compound; symmetry; system; theory; remark; result; observed
rhombohedral barium titanate; -; +1.2% (0001) biaxial strain; GW (G0W0 from LDA); -; computed band gap 4.35 eV; unstrained BaTiO3 (tetragonal perovskite): band gap = 3.2 eV (approximate value)
orthorhombic In₂TeS; Ima2, no. 46; -; SevenNet-0 (machine-learned potential); doubtful: it relaxed to a cell whose proportions differ from the given one's by over 8%; energy of formation -0.38 eV/atom; -